PBEsol gives the (10-10) surface of Sc3Rh4Cu in R-3m (5.1 Å film) a density of states N(E) averaged over approximately EF ± 0.2 eV of 0.518 states/eV per atom.
HISS gives La3Cu in Pnma a density of states N(E) averaged over approximately EF ± 0.4 eV of 0.937 states/eV per atom, a GH of 12.97 GPa, an isotropic Young's modulus in the Voigt–Reuss–Hill (VRH) scheme of 34.39 GPa and a Poisson's ratio from the Hill-averaged bulk and shear moduli of 0.326.
HSE06+BSE gives RbCaH3 in Pm-3m a binding energy Eb of the lowest-energy direct exciton of 0.746 eV and a BSE refractive index at 589 nm of 2.022.
PBEsol predicts that the (110) MgScZr2 surface in Pmm2 (film thickness 7.7 Å) has a surface energy per unit area of 1.43 J/m².